When a free-standing 0.92 nm thick (100) film of ZrN [Fm-3m] (4 atomic layers, 300 K, current along [011]) is calculated with RPBE on rescaled r2SCAN geometries (remark: not checked against measurements), the Sharvin conductance per width GSh/W at a Fermi-level offset of -0.2 eV is 10.9 G₀/nm, the Sharvin conductance per width GSh/W at a Fermi-level offset of -0.1 eV is 12.0 G₀/nm, the Sharvin conductance per width GSh/W at a Fermi-level offset of +0.1 eV is 13.3 G₀/nm and the Sharvin conductance per width GSh/W at a Fermi-level offset of +0.2 eV is 14.3 G₀/nm.